Calculated properties

At the WC level, PbSi2 (P3m1, trigonal) (remark: doubtful: it includes the strain energy of another functional's geometry) shows a formation energy of 0.35 eV per atom.
According to hybrid DFT (HSE06), La7O5F11 (C2) has a theoretical smallest direct gap of 6.843 eV.
At the HISS level, Mg3LuSc2N3O3 (C2/m, monoclinic) shows a volume of 10.9 Å³ per atom.
At the DFT (PBEsol) level, KNaSrCaI6 (R3, rhombohedral) (-2% uniaxial strain along [11-20]) shows a mean transverse strain of 0.774 %.